DFT results

[r2SCAN] CaMg4Zn (space group Pmma, No. 51): mean surface energy of the equilibrium shape = 0.77 J/m², share of the equilibrium shape on its main form of face = 40 %, flatness of the equilibrium shape = 1.04, elongation of the equilibrium shape = 1.04, sphericity of the equilibrium shape = 0.95, formation energy of a 5 nm particle = 0.041 eV per atom